Calculated properties

crystal; symmetry; case; method; remark; total spin moment ms of the cell [μ_B]; largest local magnetic moment (spin contribution) [μ_B]
naquite (iron monosilicide); -; neutral Si antisite on the Fe site (Si_Fe), 32 atoms per supercell; PBE; -; 2; 0.426
In2AlP2As; Imm2; neutral As monovacancy (V_As), 30 atoms per supercell; r²SCAN; doubtful; 0.332; 0.053
tetragonal strontium carbide; -; neutral C monovacancy (V_C), 48 atoms per supercell; PBE; -; 2; 1.438
In2Al5PAs6; P1; neutral As vacancy (site 4 of 6), 28-atom cell; PBEsol; doubtful; 0.283; 0.022